Computed values

YScSe2 (P-3m1, #164), (11-20) surface, 9.5 Å film by r²SCAN => WF 2.80 eV
BaCu4P2 (C2/m) by PBEsol => density of states N(E) averaged over approximately EF ± 0.2 eV 0.374 states/eV per atom, polycrystalline shear modulus in the Voigt-Reuss-Hill approximation 35.88 GPa, Hill Young's modulus EH 93.60 GPa, ν_VRH 0.304, vL (polycrystal) 4.444 km/s, aggregate shear-wave velocity VS 2.357 km/s
Mo7WN8 (C2/m, #12) by r²SCAN+D3(BJ)-ATM (remark: doubtful: it includes the strain energy of another functional's geometry) => MoN–WN mixing energy (P63/mmc endmembers as reference) 8.694 meV per atom
Al6NP4As (Pm), neutral N-on-P antisite (site 1 of 4), 24-atom cell by DD-r²SCANH => calculated largest eigenvalue gap in the neighborhood of the Fermi level 1.094 eV, calculated electronic gap between occupied and empty levels 1.094 eV